GGA-PBEsol gives Ag2 Al1 Cu1 (space group P3m1) (-0.8% [11-20] uniaxial strain) a calculated band gap of 0.00 eV.
GGA-PBE gives Bi1 Mn2 Sb1 (space group P-6m2) a volume of 21.8 Å³/atom.
DFT-LDA predicts that CrTaNbC3 (space group I4mm) has a net magnetic moment of 0.26 μB/atom.
r2SCAN meta-GGA gives W3Mo2Si10 (space group C2/m) a lattice constant a of 19.77 Å, a lattice constant b of 4.540 Å, a lattice constant c of 4.517 Å, a density of 8.454 g/cm³, a mean distance to the nearest neighbour of 2.585 Å and a β of the conventional cell of 96.90 °.
GGA-PBEsol predicts that Ge1 Si3 Sn2 (space group Imm2) (+1% [010] uniaxial strain) has an energy relative to the unstrained cell of 0.778 meV/atom and a uniaxial stress, positive in tension of 1.068 GPa.
SevenNet-0 (machine-learned potential) gives tetranickel nitride (Ni4N) (space group R-3m) a shear modulus (Hill average) of 54.46 GPa, a Young's modulus (Hill average) of 153.3 GPa, an energy relative to the P-43m structure of -64.04 meV/atom, a Poisson's ratio (Hill average) of 0.408, a longitudinal speed of sound in a polycrystal of 6.464 km/s and a transverse speed of sound in a polycrystal of 2.550 km/s.
GGA-PBEsol predicts that a 2D form of Mo1 S1 Se1 (remark: doubtful) has an electron affinity of 3.63 eV.
GGA-PBEsol predicts that ordered In0.5Al0.5As0.25Sb0.75 (space group Pmm2) ((100)-plane biaxial strain: -1.6%) (remark: without LO-TO splitting) has a highest zone-center phonon frequency of 327 cm-1.
HSEsol gives osmium diselenide (OsSe2) (space group Pnnm) a calculated band gap of 0.98 eV.
DFT-LDA predicts that C1 O8 Si2 Sn1 (space group C2) has a hole mass (harmonic mean over directions) of 3.305 m_e.
PBE+U predicts that GdIr3B3Si (space group P63/m) has a largest spin moment on one atom of 6.870 μB.
SevenNet-0 (machine-learned potential) gives As1 I1 Mg1 Zn1 (space group P3m1) a lowest optical phonon at the zone centre (negative if imaginary) of 29.81 cm⁻¹.
r2SCAN meta-GGA predicts that a sheet of GeSSe (remark: doubtful) has an electron affinity of 5.93 eV.
SevenNet-l3i5 (machine-learned potential) predicts that HfSi2O6 (space group C222) has a formation energy of -2.96 eV/atom.
PET-OMat-S (machine-learned potential) gives Ba2 Cu1 S3 (space group P-6) a volume of 35.6 Å³/atom.
GGA-PBEsol gives O6 Pb2 Sn1 Zr1 (space group P4/mmm) a density of 8.630 g/cm³, a mean distance to the nearest neighbour of 2.210 Å, a lattice constant a of 4.121 Å, a lattice constant c of 8.160 Å and a mean distance from the Zr site to its 6 nearest neighbours of 2.062 Å.
PET-MAD-S 1.6 (machine-learned potential) predicts that delafossite PtCoO2 ((0001)-plane biaxial strain: -0.75%) has an energy relative to the unstrained cell of 1.968 meV/atom and a mean in-plane stress, positive in tension of -4.023 GPa.
MACE-MPA-0 (machine-learned potential) predicts that TiTaWAl9 (space group Fmm2) has a bulk modulus of 154 GPa.
GGA-PBE predicts that ordered In0.5Ga0.5As0.5Sb0.5 (space group Pmm2) ((001)-plane biaxial strain: -2.4%) has a longest distance from Ga to its first shell of neighbours of 2.656 Å and a strain normal to the (001) plane of 2.222 %.
r2SCAN meta-GGA predicts that C1 Mo1 N1 Zr1 (space group P3m1) (+3% [0001] uniaxial strain) has a lattice constant a of 3.054 Å, a lattice constant c of 5.799 Å, a density of 7.556 g/cm³, a mean distance to the nearest neighbour of 2.234 Å, a shortest distance from C to its first shell of neighbours of 2.183 Å and a longest distance from C to its first shell of neighbours of 2.385 Å.
GLLB-SC gives Ga2 O4 Pb1 (space group Cc) ((001)-plane biaxial strain: -0.75%) a hole mass (harmonic mean over directions) of 2.295 m_e.
PET-OMat-S (machine-learned potential) gives Hf2 Si4 Ta1 Zr1 (space group Pmm2) a formation energy of -0.42 eV/atom.
HSE06@PBE gives lithium hydroxide (LiOH) (space group P4/nmm) ((001)-plane biaxial strain: +1%) a calculated smallest direct gap of 6.176 eV.
DFT-LDA predicts that Ba1 O2 S1 Ti1 (space group Pm) has a lowest optical phonon at the zone centre (negative if imaginary) of 99.60 cm⁻¹, a mean electronic relative permittivity of 6.634 and a long-wavelength refractive index (mean over directions) of 2.576.